DFT results

BaIrNiCu (112̄0) surface (R3m, rhombohedral), 4.2 Å thin film by PBEsol → work function 3.98 eV
IrGaGe₂ (110) surface (Cmcm, orthorhombic), 10.7 Å thin film by r²SCAN → work function 4.51 eV
TaSnS₄ (P2₁/m, monoclinic), two-dimensional crystal, 2L by rVV10 → work function 5.76 eV
CoCu2Al3 (P3m1), (11-20) surface, 4.1 Å film by r2SCAN+rVV10 → work function 4.33 eV
PtSbSe (112̄0) surface (P3m1, trigonal), 7.8 Å thin film by r2SCAN+SOC → work function 4.71 eV
TaRh, (001) surface slab, approximately 11 Å in thickness, {0001}-oriented in the parent hexagonal frame, copper in place of the outermost rhodium by r²SCAN → work function 4.63 eV
HfTa₂Mn₃, (110) surface slab, ~9 Å thick by HSE06 (remark: doubtful) → work function 4.59 eV
SrZnGa (Imm2), (100) surface, 4.6 Å film by r²SCAN → work function 2.87 eV
GdHg (110) surface (Pm3̄m, cubic), 13.1 Å thin film by r²SCAN → work function 3.44 eV
LaRhGe (P63/mmc), (11-20) surface, 6.4 Å film by PBEsol → work function 3.58 eV
Zr3NbTe8 (R-3m), sheet, 2 layers by r2SCAN+D3(BJ) (remark: doubtful) → work function 4.87 eV
ZrTiAs, (100) surface slab, ≈8 Å thick, Ti → Ta substitution at the outermost Ti sites by PBEsol → work function 4.00 eV
HfTi2O (Cmmm), (100) surface, 11.4 Å film by HSE06 → work function 4.04 eV
RuIn3 (P42/mnm), (100) surface, 7.0 Å film by PBEsol → work function 4.07 eV
Mg₃Sc₃Pd₂Au, (101̄0) surface slab, around 12 Å in thickness, indices relative to the ordered structure's axes, outermost Mg exchanged for Cd by PBEsol → work function 3.72 eV
Hf2ZrSe6, neutral Se vacancy (next to 2 Hf and 1 Zr) in a sheet, 27-atom cell by PBEsol → work function 4.89 eV
MgSc₃Ni₂ (110) surface (P4/mmm, tetragonal), 8.9 Å thin film by PBEsol → work function 3.47 eV
PdAg₂GaF₆ (110) surface (P1̄, triclinic), 9.7 Å thin film by PBEsol (remark: doubtful: the cells may differ in a second way, such as a distortion that only some of them made, so their differences needn't come from the stated change) → work function 6.24 eV
ordered Ta₀.₅Nb₀.₅W₀.₅Mo₀.₅ (110) surface (P4mm, tetragonal), 6.8 Å thin film by HSE06 → work function 4.81 eV
Hf₅MnFe₄ (110) surface (P4/mmm, tetragonal), 8.8 Å thin film by HSE06 → work function 4.48 eV
Zr₃GeO (100) surface (Cmcm, orthorhombic), 7.0 Å thin film by r²SCAN → work function 3.12 eV
BaRh2F12 (P-1), sheet, 1 layer by LDA → work function 8.65 eV
Ti₃Pd₄ (101) surface (I4/mmm, tetragonal), 9.6 Å thin film by HSE06 → work function 4.04 eV
IrGa₂O₆ (001) surface (Pnnm, orthorhombic), 12.5 Å thin film by r²SCAN → work function 5.91 eV
MgYAu₂ (101̄0) surface (P6₃/mmc, hexagonal), 12.0 Å thin film by HSE06 → work function 3.57 eV
Ag₈Cu (001) surface (P1̄, triclinic), 12.2 Å thin film by r²SCAN → work function 4.11 eV
TiNbWAl (110) surface (F4̄3m, cubic), 11.2 Å thin film by PBEsol → work function 4.52 eV
FeCo₂Ga (110) surface (Fm3̄m, cubic), 8.0 Å thin film by HSE06 (remark: doubtful) → work function 4.56 eV
SrCa₃Rh (001) surface (P1̄, triclinic), 14.1 Å thin film by HSE06 → work function 2.61 eV
CaPd₂InGa (100) surface (P4/nmm, tetragonal), 6.5 Å thin film by MS-B86bl → work function 3.72 eV
Ba₂LuWO₆ (110) surface (Fm3̄m, cubic), 11.7 Å thin film by HISS → work function 3.38 eV
BaAgSn (100) surface (P4/nmm, tetragonal), 7.3 Å thin film by PBEsol+SOC → work function 2.93 eV